* diamond cubic Si (space group Fd-3m), S on Si's site next to interstitial C, charge +1, spin 1/2, about Cs symmetry, nucleus: Si with 1 S at 2.26 Å and 3 Si at 2.32 to 2.38 Å, 3.25 Å from the atom with the most spin, mean of 2 alike: HSE06 (remark: the isotropic part lacks core polarization) isotropic ²⁹Si hyperfine coupling a -20.5 MHz, axial ²⁹Si hyperfine coupling b (A∥ = a + 2b) -5.39 MHz
* beta-Si3N4 (space group P63/m, #176), complex of a N vacancy and the H interstitial, charge -3, spin 1/2, on the N site with 3 Si at a mean 1.74 Å, about Cs symmetry, nucleus: Si with 4 N at 1.71 to 1.75 Å, 5.01 Å from the atom with the most spin, mean of 2 alike: PBEsol on HSE06 geometries (remark: the isotropic part lacks core polarization) isotropic ²⁹Si hyperfine coupling a -70.5 MHz, axial ²⁹Si hyperfine coupling b (A∥ = a + 2b) -2.44 MHz
* alpha-quartz SiO2 (space group P3221, #154), complex of F substituting for O and F substituting for O, charge +1, spin 1/2, about C1 symmetry, nucleus: Si with 3 O at 1.59 to 1.60 Å, with the most spin: PBEsol on HSE06 geometries (remark: this charge is never the stable one; the isotropic part lacks core polarization) isotropic ²⁹Si hyperfine coupling a -515 MHz, axial ²⁹Si hyperfine coupling b (A∥ = a + 2b) -32.6 MHz
* 4H-SiC (space group P63mc, #186), Ti interstitial, 4H polytype, charge +3, spin 1/2, about Cs symmetry, nucleus: Si with 4 C at 1.84 to 1.97 Å and 1 Ti at 2.54 Å, 2.54 Å from the atom with the most spin: HSE06 (remark: the isotropic part lacks core polarization) isotropic ²⁹Si hyperfine coupling a 4.97 MHz, axial ²⁹Si hyperfine coupling b (A∥ = a + 2b) 0.91 MHz